DFT results

We ran LDA on hexagonal MnTe (No. 194) (at 3 GPa) and found that its average Fermi velocity is 3.339 10⁵ m/s and its highest spin moment of any atom is 3.914 Bohr magnetons. When MnTe (NiAs type, P63/mmc) at ambient pressure is measured, the ordered moment is 5 μB (for Mn).